NpCaSr2O6 [P2_1/c] | r2SCAN shifted to the HSE06 gap | index of refraction at 589 nm for light polarized 15° from the c-axis 1.94 | refractive index at 589 nm for light polarized along b 1.95 | 589 nm refractive index along an indicatrix axis inclined at 20° to a 1.96
Fr2SiS3 [C2/m] | r2SCAN+rVV10 shifted to the HSE06 gap | direct optical absorption onset E_onset at 1 μm⁻¹ 4.32 eV | calculated absorption onset energy minus bandgap 0.34 eV | direct optical absorption onset E_onset at 10 μm⁻¹ 4.65 eV | direct absorption coefficient at 589 nm 0.00 per μm | theoretical maximum power conversion efficiency of a 0.5 μm thick solar cell from direct absorption 0.0 %
InZr3Hf2 [Pmc2_1] | r²SCAN | ε2 at 3 eV excluding the intraband (Drude) term 15 | ε2 at 5 eV excluding the intraband (Drude) term 7.5
FeZnBaF7 [P2_1/c] | r2SCAN+U | per-atom electron population of the occupied Ba(5p) states 6.0 | centroid of the occupied Ba 5p PDOS (E_VBM = 0) -9.18 eV | per-atom electron population of the occupied Zn(3d) states 10 | centroid of the occupied Zn 3d PDOS (E_VBM = 0) -2.82 eV | per-atom electron population of the occupied Fe(3d) states 5.5 | centroid of the occupied Fe 3d PDOS (E_VBM = 0) -5.40 eV
Rb2PaOs3O12 [C2] | HSE | largest absolute integrated magnetization in any Os atomic sphere 1.03 μB | largest absolute integrated magnetization in any O atomic sphere 0.14 μB
CuCeSrTe3 [Cmcm] | r2SCAN+rVV10 | average Bader volume of Sr 20.8 Å3 | average Bader volume of Ce 21.9 Å3 | average Bader volume of Cu 16.8 Å3 | average Bader volume of Te 42.4 Å3
CsTmCdTe3 [Cmcm] | HSE (remark: 4f levels left out) | calculated Eg^dir 2.27 eV | calculated band gap in the presence of spin-orbit coupling 1.95 eV | calculated min. direct gap (incl. SOC) 2.02 eV; vs experiment: band gap = 2.01 eV (orthorhombic)
Ti2Sc [Cmcm] | r²SCAN | zz component of the Sc electric-field-gradient tensor in its principal axis system -1.33 ×10²¹ V/m² | asymmetry parameter η of the Sc EFG tensor 0.67 | magnitude of e²qQ/h at the Sc site 7.10 MHz | highest pure quadrupole resonance frequency of scandium 1.45 MHz
YBa2CsBr8 [P2/m] | r2SCAN+rVV10 | volume 37.6 A^3/atom
FeZr3Sc3Sb2 [P-62m] | r²SCAN | zz component of the Sc electric-field-gradient tensor in its principal axis system -0.83 ×10²¹ V/m² | asymmetry parameter η of the Sc EFG tensor 0.35 | magnitude of e²qQ/h at the Sc site 4.42 MHz | highest pure quadrupole resonance frequency of scandium 0.935 MHz | zz component of the Zr electric-field-gradient tensor in its principal axis system 2.70 ×10²¹ V/m² | asymmetry parameter η of the Zr EFG tensor 0.75
Mo2Si4O23P4 [P-1] | r2SCAN+U | per-atom electron population of the occupied Mo(4d) states 3.5 | centroid of the occupied Mo 4d PDOS (E_VBM = 0) -4.28 eV | per-atom electron population of the occupied Si(3p) states 0.9 | centroid of the occupied Si 3p PDOS (E_VBM = 0) -6.93 eV | per-atom electron population of the occupied P(3p) states 1.1 | centroid of the occupied P 3p PDOS (E_VBM = 0) -6.49 eV
SnPd2Ca2 [Fdd2] | r²SCAN | ε2 at 3 eV excluding the intraband (Drude) term 7.4 | ε2 at 5 eV excluding the intraband (Drude) term 5.4
Rh6FeB3 [Cm] | r²SCAN | volume 11.4 A^3/atom
CaVSbO6 [P-31c] | HSE | calculated Eg^dir 3.24 eV | calculated band gap in the presence of spin-orbit coupling 3.18 eV | calculated min. direct gap (incl. SOC) 3.23 eV
KNa2NpO4 [Fmmm] | r²SCAN | distance between the nearest neptunium and oxygen atoms 1.97 Å | distance between the nearest sodium and oxygen atoms 2.38 Å | distance between the nearest potassium and oxygen atoms 2.57 Å
CoTmSi [Pnma] | r²SCAN | density of states at the Fermi level 0.63 per eV per atom